Simulation summary

At the rev-vdW-DF2 level, W(110): C₂H₆* → 2 CH₃* (remark: not checked against measurements) shows a ΔE_r (each adsorbed species calculated separately) of -0.98 eV.
At the r2SCAN+rVV10//rev-vdW-DF2 level, the dissociation of adsorbed OH into adsorbed H and O on the Si-terminated (112) surface of tetragonal MoSi₂ precovered with 7.3 O per nm² (surface cell area 1.24 nm²) (remark: not checked against measurements; the surface itself rearranges; the layer rearranges into a lower form than its reference; the layer has a lower arrangement that the search missed; may include a further rebuilding of the surface; the products may have a lower form, or attract) shows a ΔE_r (each adsorbed species calculated separately) of -0.60 eV.
At the rev-vdW-DF2 level, CCCHCHCO(a) → CHCHCC(a) + CO(a) on the iridium (100) surface (remark: not checked against measurements) shows a ΔE_r (each adsorbed species calculated separately) of -0.86 eV.
According to r2SCAN+rVV10, the etch step (*N)2(*NH)Si(OH) + H2O(g) → (*N)(*NH)Si(OH)2 + *NH (H2O breaking the Si-N back bond (to *N), with a neighbouring group of the surface as the proton's relay) on a-Si₃N₄ with 4.3 NH₂/nm² and 4.3 NH/nm² (Si site with initial bond lengths Si-O 1.64 Å and Si-N 1.71, 1.79, 1.86 Å, breaking the 1.86 Å bond, 1.16 nm² cell) (remark: not checked against measurements; its edge-sharing tetrahedra may be unusually reactive; one patch of a glass that a learned potential made; one site of one small amorphous model; the surface is metastable, as it has a lower form) has an energy of reaction (infinitely separated reactants to product) of -1.94 eV.